| Formula | System | Theory | Remark | Result |
|---|---|---|---|---|
| Ge(100)-2×1 with each dimer capped by one OH and one H and all OH aligned along one side of the row | etch step (*Ge)2(*GeH)Ge(OH) + HF(g) → (*Ge)2GeF(OH) + *GeH2 (HF breaking the Ge-Ge dimer bond), at the Ge initially bonded to O at 1.80 Å and to Ge at 2.44, 2.45 and 2.51 Å, breaking its 2.51 Å bond, 1.28 nm² cell | HSE06-D3(BJ)//r2SCAN+rVV10 with a ωB97M-V cluster correction | r2SCAN+rVV10 missed its lab check on barriers | activation barrier (from the adsorbed state) 1.86 eV; transition-state energy (relative to the separated reactants) 1.14 eV; reverse barrier 1.72 eV |
| amorphous Ga-Zn oxide (Ga:Zn = 1:5) | O atom (bonded to 1 Ga and 2 Zn at 1.84 to 1.96 Å), defect-free, quenched sample 5 | LAK on r2SCAN geometries | such values missed their lab check; a learned potential made the glass | quadrupole coupling C_Q of ¹⁷O 3.76 MHz |